Computed values

Pt3Al intermetallic [No. 221] (under biaxial strain of +1.6% in the (001) plane, other dimensions fixed) was studied in DFT-r2SCAN (remark: doubtful), where its E_strain equals 12.49 meV atom⁻¹.
An isolated sheet of MoSe2 (molybdenum selenide) (both in-plane lattice constants changed by +1.5%) was studied in GFN1-xTB (tight binding), where its E_strain equals 4.275 meV atom⁻¹ and its mean in-plane 2D stress (positive = tensile) equals 1.356 N/m.
Within PET-OMat-S (machine-learned potential), tetragonal TiPbO3 [No. 99] (biaxial ε∥ = +2%, (110) plane) (remark: doubtful: it relaxed to a cell whose proportions differ from the given one's by over 8%) is found to have an E_strain of 5.218 meV atom⁻¹ and a half-trace of the in-plane stress tensor (compression negative) of 2.858 GPa.
Within PET-OMat-S (machine-learned potential), Al2AsSb [C222] (-1.5% uniaxial strain along [100]) is found to have an E_strain of 1.155 meV atom⁻¹ and a uniaxial stress (tension positive) of -0.903 GPa.
An isolated sheet of FeSe (iron selenide) (uniaxially strained by -2% along a shortest lattice vector) was studied in MACE-MPA-0 (machine-learned potential), where its E_strain equals 0.978 meV atom⁻¹ and its 2D uniaxial stress σ (positive in tension) equals -0.463 N/m.
Ga5P2As3 [No. 119] (biaxial ε∥ = -0.8%, (001) plane) was studied in GFN1-xTB (tight binding), where its E_strain equals 0.877 meV atom⁻¹ and its half-trace of the in-plane stress tensor (compression negative) equals -0.765 GPa.
Within RPBE, Ge4S2SeTe [No. 8] ([001] axis strained by +3%, remaining dimensions unchanged) (remark: doubtful: it relaxed to a cell whose proportions differ from the given one's by over 8%) is found to have an E_strain of 4.079 meV atom⁻¹, a uniaxial stress (tension positive) of 1.737 GPa and a mh* (harmonic average over directions) of 1.095 m0.
Hf3CoRu2B3 (hafnium cobalt ruthenium boride) [No. 38] (biaxial ε∥ = -1%, (100) plane) was studied in MACE-MPA-0 (machine-learned potential), where its E_strain equals 3.067 meV atom⁻¹ and its half-trace of the in-plane stress tensor (compression negative) equals -3.874 GPa.
Within DFT-PBEsol, V2CrTa3C6 (vanadium chromium tantalum carbide) [No. 12] (biaxial ε∥ = +2.4%, (100) plane) (remark: doubtful) is found to have an E_strain of 22.55 meV atom⁻¹.
Within DFT-PBE, Hg2Zn3SeTe4 [Imm2] (+3% biaxial strain in the (001) plane) (remark: doubtful) is found to have an E_strain of 8.589 meV atom⁻¹.
Within SevenNet-0 (machine-learned potential), LiCo2O4 [P2/m] (-0.75% uniaxial strain along [010]) is found to have an E_strain of 0.205 meV atom⁻¹ and a uniaxial stress (tension positive) of -0.924 GPa.
wurtzite InP [No. 186] ([1-100] axis strained by +1.6%, remaining dimensions unchanged) was studied in Vashishta (force field), where its E_strain equals 2.130 meV atom⁻¹ and its uniaxial stress (tension positive) equals 1.633 GPa.